formula  space group  case  functional  remark  result
Cu2O(100) slab with 5.6 bridge-bonded OH per nm² (native Cu oxide model)  -  H2 adsorbed on a full inhibitor layer of bis(dimethylamino)dimethylsilane (bound by SiMe2(NMe2)2 + H* → SiC4H12N* + C2H7N; 1.4 per nm²), 1.43 nm² cell  r2SCAN+rVV10  -  shortest distance from the molecule's H to the surface's O 2.53 Å; Bader charge of the adsorbate -0.01 e
zinc blende boron phosphide  F-43m  W atom occupying a B lattice site, charge +1, 2 unpaired electrons, no free-carrier scattering  PBEsol (partly with r2SCAN force constants) + T-matrix and Boltzmann transport  the same calculation in r2SCAN missed its lab check on dopants that give free carriers; leaves out scattering by the defect's spin or reorientation; from a small supercell, whose images affect the defect strongly  lattice contribution to the thermal conductivity at room temperature with 1 × 10¹⁷ defects per cm³ 488 W/(m K); lattice thermal conductivity at room temperature for a defect concentration of 1 × 10¹⁸ cm⁻³ 449 W/(m K); κph (T = 300 K, n_def = 1 × 10¹⁹ cm⁻³) 302 W/(m K); κL at room temperature with 1 × 10²⁰ defects/cm³ 106 W/(m K)